First-principles data

According to optPBE-vdW, substitutional Ga on the Al site (next to 3 C) in Al<sub>6</sub>C<sub>3</sub>N<sub>2</sub> (R-3m) (1 in 24) has a substitution energy E<sub>sub</sub> of 1.44 eV.
At the mBEEF level, ordered Hg<sub>0.2</sub>Zn<sub>0.8</sub>S<sub>0.4</sub>Te<sub>0.6</sub> (R3m) (remark: doubtful: it includes the strain energy of another functional's geometry) shows a formation energy from the elements of -0.51 eV per atom.
According to PET-OMat-S (machine-learned potential), ordered FeIn<sub>0.125</sub>Ga<sub>0.125</sub>Al<sub>0.75</sub> (Fmmm) has a speed of sound (shear waves, polycrystal) of 3.288 km s⁻¹ and a Θ<sub>D</sub> (elastic) of 471.9 K.
At the r²SCAN+SOC level, neutral Ta on the Al site in Al<sub>2</sub>C<sub>4</sub>Ta<sub>5</sub>W (P-3m1) (48-atom cell) shows a density of states within about 0.4 eV of the Fermi energy of 0.299 states/eV per atom.
According to r2SCAN, a (110) slab of Ge<sub>4</sub>Hf<sub>4</sub>Ni (C2/m) (3.5 Å film) has a calculated E<sub>gap</sub> of 0.00 eV.
According to PBEsol, CoIn<sub>2</sub>Mg<sub>2</sub> (P4/mmm) has a density of states within about 0.4 eV of the Fermi energy of 0.491 states/eV per atom and a highest Γ-point phonon frequency of the simulation cell of 392.3 cm⁻¹.
At the HSE06@PBE level, a (010) slab of GeHfO<sub>4</sub> (Cmmm) (13.3 Å film) shows a conduction band minimum below the vacuum level of 5.44 eV.
According to PBEsol, a (10-10) slab of CdS<sub>3</sub>Zn<sub>2</sub> (P31m) (5.8 Å film) has a conduction band minimum below the vacuum level of 3.70 eV.